First-principles data

When a (001) superlattice composed of the perovskites SrZrO₃ and BaZrO₃ (1 + 1 cation planes per period, cell relaxed to zero stress, P21/m) is calculated with r2SCAN+rVV10 (remark: not checked against measurements; its symmetry isn't settled), the largest deviation of O from its ideal lattice site is 0.42 angstrom.
We ran r2SCAN+rVV10 on a (110) superlattice composed of the perovskites SrTiO₃ and SrZrO₃ (alternating 2 and 2 cation planes, zero stress, space group Pc) (remark: not checked against measurements) and found that its largest deviation of O from its ideal lattice site is 0.44 angstrom.